Calculated properties

At the hybrid DFT (HSE06) level, B7Se3 [C2/m] shows a theoretical E_g of 2.0 eV.
At the hybrid DFT (HSE06) level, SnTe3Tl4 [R-3m] shows a theoretical E_g of 0.2 eV.
At the DFT (r2SCAN) level, Al4C4CeMg [P-3m1] shows a largest site-resolved magnetic moment of 0.09 μ_B, a μ_0M_s of 0.01 T, a magnitude of the spin polarisation P at the Fermi energy of 59 % and an energy change from FM to the most stable non-FM ordering of 0.0 meV per magnetic atom.
According to RPBE, BaBeH4O4 [I4cm] (compare: mixture) has a DFT-RPBE band gap energy E_g of 4.56 eV.
According to DFT (r2SCAN), HfRh3C [Pm-3m] has a magnetic moment per atom of 0.1 μB per atom.
According to DFT (r2SCAN), CLu2Te [R-3m] has a magnetic moment per atom of 0.0 μB per atom.
According to r2SCAN+rVV10, indium(I) chloride (InCl) [Cmcm] (gap: HSE06, wavelength: 450, thickness: 500) has a theoretical E_P at the smallest direct gap of 0.39 eV.
According to DFT (r2SCAN), NSbTh [P4/nmm] has a magnetic moment per atom of 0.0 μB per atom.
At the hybrid DFT (HSE06) level, N2TaTl [R-3m] shows a theoretical minimum direct band gap of 0.57 eV.
According to r2SCAN+rVV10, CsCuS3Zr [Cmcm] has a magnetic moment per atom of 0.0 μB per atom.
According to r2SCAN+rVV10, KLiNiSe2 [I-4m2] has an average volume per atom of 22 Å³ per atom.
According to r2SCAN+U, dichromium pentoxide (Cr2O5) [P1] has an average volume per atom of 17 Å³ per atom.